Computed values

crystal, system, method, bond length from Ru to the ligand's alcohol O [Å], shortest bond length from Ru to the ligand's amine N [Å], longest bond length from Ru to the ligand's amine N [Å], bond length from Ru to the ligand's alcohol OH [Å], bond length from Ru to water [Å]
aqueous [Ru(C2H6NO)(C2H7NO)(H2O)2]²⁺, "octahedral, doublet, ligand bound by 1 alcohol O, 1 alcohol OH and 2 amine N, protonated at coordinated alcohol O; ligand, in any protonation state: ethanolamine", B3LYP-D4/C-PCM with no outer waters, 1.917, 2.074, 2.082, 2.154, 2.133